DFT results

When the B_C defect in Hf4C3N (Pm-3m) (site fraction 1/12) is calculated with PBE (remark: doubtful), the substitution energy E_sub is 1.0 eV.